Simulation summary

reaction Ru(tmm)(CO)3* → Ru(tmm)(CO)2* + CO* on Ru(10-15) precovered with 8.9 NH per nm², 1.69 nm² cell, tmm: trimethylenemethane by RPBE//rev-vdW-DF2 (remark: the clean surface's value is doubtful) → change in transition-state energy from the clean surface, with both energies relative to the gas 3.50 eV